{"formula": "Zr5ScVTe2", "sg": "Amm2, orthorhombic", "xc": "PET-MAD-S 1.6 (machine-learned potential)", "speed of sound (shear waves, polycrystal) [km s⁻¹]": 2.588, "Debye temperature Θ_D from the average sound velocity [K]": 308.5}
{"formula": "ordered Cd0.25Hg0.125Zn0.625S", "sg": "Pm, monoclinic", "xc": "Stillinger-Weber (force field)", "speed of sound (shear waves, polycrystal) [km s⁻¹]": 2.624, "Debye temperature Θ_D from the average sound velocity [K]": 314.1}
{"formula": "NaLi5Cl4Br2", "sg": "C2/m, monoclinic", "xc": "PET-MAD-S 1.6 (machine-learned potential)", "speed of sound (shear waves, polycrystal) [km s⁻¹]": 2.615, "Debye temperature Θ_D from the average sound velocity [K]": 324.0}
{"formula": "Au4As5P", "sg": "Cm", "xc": "PET-OMat-S (machine-learned potential)", "speed of sound (shear waves, polycrystal) [km s⁻¹]": 1.517, "Debye temperature Θ_D from the average sound velocity [K]": 179.6}
{"formula": "Li3NbTe3S", "sg": "R3m, rhombohedral", "xc": "PET-OMAD-S (machine-learned potential)", "speed of sound (shear waves, polycrystal) [km s⁻¹]": 1.140, "Debye temperature Θ_D from the average sound velocity [K]": 119.5}
{"formula": "MgZn5S3Te3", "sg": "P31m, trigonal", "xc": "DFT-PBEsol", "speed of sound (shear waves, polycrystal) [km s⁻¹]": 2.200, "Debye temperature Θ_D from the average sound velocity [K]": 253.8}
{"formula": "AuCu2Al", "sg": "Pmmm, orthorhombic", "xc": "vdW-DF2", "remark": "doubtful: it relaxed to a cell whose proportions differ from the given one's by over 8%", "speed of sound (shear waves, polycrystal) [km s⁻¹]": 1.491, "Debye temperature Θ_D from the average sound velocity [K]": 201.3}
{"formula": "CoPdPtNi", "sg": "Pm, monoclinic", "xc": "EAM (force field)", "speed of sound (shear waves, polycrystal) [km s⁻¹]": 2.103, "Debye temperature Θ_D from the average sound velocity [K]": 301.2}
{"formula": "Ga2ScInO6", "sg": "R3, rhombohedral", "xc": "MACE-MPA-0+D3(BJ) (machine-learned potential)", "speed of sound (shear waves, polycrystal) [km s⁻¹]": 3.561, "Debye temperature Θ_D from the average sound velocity [K]": 532.8}
{"formula": "YInSi2O7", "sg": "C2, monoclinic", "xc": "MACE-MPA-0 (machine-learned potential)", "speed of sound (shear waves, polycrystal) [km s⁻¹]": 3.669, "Debye temperature Θ_D from the average sound velocity [K]": 520.9}
{"formula": "ordered MgGeAs1.5P0.5", "sg": "C2, monoclinic", "xc": "SevenNet-0 (machine-learned potential)", "speed of sound (shear waves, polycrystal) [km s⁻¹]": 2.061, "Debye temperature Θ_D from the average sound velocity [K]": 237.1}
{"formula": "ordered Cs2.5Rb0.5AuGe4", "sg": "Pm, monoclinic", "xc": "MACE-MPA-0 (machine-learned potential)", "speed of sound (shear waves, polycrystal) [km s⁻¹]": 1.177, "Debye temperature Θ_D from the average sound velocity [K]": 117.3}
{"formula": "Ba4Si3GeO12", "sg": "P1", "xc": "MACE-MPA-0 (machine-learned potential)", "speed of sound (shear waves, polycrystal) [km s⁻¹]": 2.517, "Debye temperature Θ_D from the average sound velocity [K]": 324.1}
{"formula": "Al2InB3As6", "sg": "Cm", "xc": "PET-OMat-S (machine-learned potential)", "speed of sound (shear waves, polycrystal) [km s⁻¹]": 3.229, "Debye temperature Θ_D from the average sound velocity [K]": 396.1}
{"formula": "Li2BiSbO6", "sg": "R3, rhombohedral", "xc": "SevenNet-l3i5 (machine-learned potential)", "speed of sound (shear waves, polycrystal) [km s⁻¹]": 1.894, "Debye temperature Θ_D from the average sound velocity [K]": 274.0}
{"formula": "ordered MgSn0.5Ge0.5O3", "sg": "R3, rhombohedral", "xc": "DFT-PBE", "speed of sound (shear waves, polycrystal) [km s⁻¹]": 3.963, "Debye temperature Θ_D from the average sound velocity [K]": 592.7}
{"formula": "ordered Sr0.125Ca0.875", "sg": "P-6m2, hexagonal", "xc": "PET-OMAD-S (machine-learned potential)", "speed of sound (shear waves, polycrystal) [km s⁻¹]": 2.065, "Debye temperature Θ_D from the average sound velocity [K]": 197.8}
{"formula": "ordered GaSb0.25As0.75", "sg": "P-43m, cubic", "xc": "DFT-PBEsol", "speed of sound (shear waves, polycrystal) [km s⁻¹]": 2.674, "Debye temperature Θ_D from the average sound velocity [K]": 305.9}
{"formula": "ordered Al0.75In0.25N", "sg": "P-43m, cubic", "xc": "DFT-r2SCAN", "speed of sound (shear waves, polycrystal) [km s⁻¹]": 4.818, "Debye temperature Θ_D from the average sound velocity [K]": 705.6}
{"formula": "L12 PdAu3", "xc": "DFT-PBE", "speed of sound (shear waves, polycrystal) [km s⁻¹]": 1.173, "Debye temperature Θ_D from the average sound velocity [K]": 153.6}
{"formula": "ordered Cd0.75Hg0.25Te0.5S0.5", "sg": "Cm, monoclinic", "xc": "SevenNet-l3i5 (machine-learned potential)", "speed of sound (shear waves, polycrystal) [km s⁻¹]": 1.451, "Debye temperature Θ_D from the average sound velocity [K]": 154.6}
{"formula": "PbSi5GeC5", "sg": "Cm", "xc": "PET-MAD-S 1.6 (machine-learned potential)", "speed of sound (shear waves, polycrystal) [km s⁻¹]": 4.558, "Debye temperature Θ_D from the average sound velocity [K]": 637.7}
{"formula": "ordered YSc0.5In1.5AlN4", "sg": "Pm, monoclinic", "xc": "PET-MAD-S 1.6 (machine-learned potential)", "speed of sound (shear waves, polycrystal) [km s⁻¹]": 3.933, "Debye temperature Θ_D from the average sound velocity [K]": 572.8}
{"formula": "PdNiGeSi", "sg": "Pmm2", "xc": "DFT-PBEsol", "speed of sound (shear waves, polycrystal) [km s⁻¹]": 2.449, "Debye temperature Θ_D from the average sound velocity [K]": 345.6}